Simulation summary

We ran DFT (PBE) on Fe3Pd2BiAs [Fd-3m] and found that its maximum site-projected spin moment is 2.540 μB.
When LaNiAuTl4 [Pnma] is calculated with DFT (PBE), the maximum site-projected spin moment is 0.000 μB.
When LaBi2FeO6 [R3] is calculated with DFT (PBE), the maximum site-projected spin moment is 4.132 μB.
We ran DFT (PBE) on CaVS3 [P4mm] (spins alternating (100) planes) and found that its maximum site-projected spin moment is 0.001 μB.
We ran HSEsol on KLaRu2O6 [P4/mmm] (remark: doubtful) and found that its maximum site-projected spin moment is 1.393 μB.
When AgFeSnO4 [Pmc21] is calculated with r2SCAN meta-GGA, the maximum site-projected spin moment is 4.140 μB.
When La12Ni6Cd [Im-3] is calculated with DFT (PBE), the maximum site-projected spin moment is 0.000 μB.
We ran DFT (PBEsol) on a sheet of FeGaO2I2 and found that its maximum site-projected spin moment is 3.583 μB.